According to PET-OMAD-S+D3(BJ) (machine-learned potential), ordered Sc0.5Al0.5B5N6 (space group No. 44) (remark: doubtful: the cell and its end members may not have kept one structure) has an AlB5N6–ScB5N6 mixing energy (P-62m endmembers as reference) of 14.52 meV atom⁻¹.